Formula  Case  Method  ²⁷Al quadrupolar coupling constant [MHz]  ∫(ρ↑ − ρ↓) dV over the atom's Voronoi cell [electrons]
2H-aluminium nitride  Pd-on-Al substitution, charge +1, spin 1, about C3v symmetry, nucleus: Al with 4 N at 1.87 to 1.91 Å, 3.02 Å from the atom with the most spin, mean of 3 alike  r²SCAN on HSE06 geometries  4.58  0.001